Computed values

HSE06 gives the (010) facet of Cd1 Pb2 S2 Se1 (P1) (film thickness 8.4 Å) a VBM depth below vacuum of 5.38 eV.

rSCAN gives ScNbSi (P4/nmm) (remark: doubtful: the average over energy may be far from the value at the Fermi level itself, and can even change the other way) a mean density of states in a window of roughly ±0.4 eV centred on E<sub>F</sub> of 0.745 states/eV per atom.

r2SCAN+SOC predicts that the (110) facet of Hg1 Tl1 (Pm-3m) (film thickness 5.3 Å) has a calculated energy band gap of 0.00 eV.

HSE06 predicts that AgTl2AsSe4 (P1) has a calculated widest gap in the density of states around E<sub>F</sub> of 1.528 eV and a calculated occupied-unoccupied gap of 1.528 eV.

PBEsol+DMFT predicts that the (110) facet of Al1 Rh2 Ta1 (P4/mmm) (film thickness 4.1 Å) has a calculated energy band gap of 0.00 eV.

r2SCAN predicts that the (010) facet of β-YF3-type gadolinium fluoride (film thickness 10.4 Å) has an electron affinity χ of 3.24 eV.

PBEsol gives Nb substituting for Bi in Bi4Si3O12 (I-43d) (1 in 8) a M<sub>tot</sub> per cell of 2 Bohr magnetons and a maximum local spin moment of 0.972 Bohr magnetons.

LMBJ predicts that chalcopyrite cadmium germanium arsenide has a hole conductivity effective mass (directional harmonic mean) of 0.106 mₑ. In the lab, CdGeAs2 (I-42d) shows a hole mass of 0.3 m_e (chalcopyrite, 300 K).

PBEsol gives a neutral aluminum interstitial defect (Al<sub>i</sub>) in Hf1 Pd1 Si1 (Pnma) (24-atom cell, chemical potentials of the pure elements) an E<sub>form</sub> of 5.22 eV.

vdW-DF3-opt1 gives the (100) facet of Al3 Ti2 Zn1 (Cmmm) (film thickness 5.8 Å) (remark: doubtful: it includes the strain energy of another functional's geometry) a surface energy σ of 2.00 J/m^2.

PET-OMat-S (machine-learned potential) predicts that Al2 Bi4 Ga4 P1 Sb1 (P1) has a VRH shear modulus G of 23.40 GPa, an E<sub>Hill</sub> of 58.94 GPa, a highest Γ-point phonon frequency of the simulation cell of 302.1 cm^-1, an energy relative to the composition-weighted average of Ga<sub>4</sub>Al<sub>2</sub>PSb<sub>5</sub> and Ga<sub>4</sub>Al<sub>2</sub>PBi<sub>5</sub> in their R3 forms of -1.281 meV atom⁻¹, a polycrystalline Poisson's ratio ν (Hill average) of 0.260 and a longitudinal acoustic velocity (polycrystalline average) of 3.474 km/s.

LDA gives the (001) facet of Ir1 P1 Zr2 (P2<sub>1</sub>/m) (film thickness 7.1 Å) a mean density of states in a window of roughly ±0.2 eV centred on E<sub>F</sub> of 0.475 states/eV per atom.

r2SCAN gives the (10-11) surface of TiIr3 (P63/mmc) (9.6 Å film) a surface energy σ of 3.01 J/m^2.

PBEsol predicts that neutral antisite silver on the palladium sublattice (AgPd) (site 4 of 4) in Ag1 Pd9 Pt2 (P4/mmm) (24-atom cell, chemical potentials of the pure elements) has an E<sub>form</sub> of 0.00 eV.

HSE06 predicts that the (010) facet of As1 Cd1 Sb1 Sn1 (Cc) (film thickness 9.0 Å) has an electron affinity χ of 4.11 eV.

LDA gives the (100) facet of C1 Si7 (I-42m) (film thickness 10.3 Å) an electron affinity χ of 4.82 eV.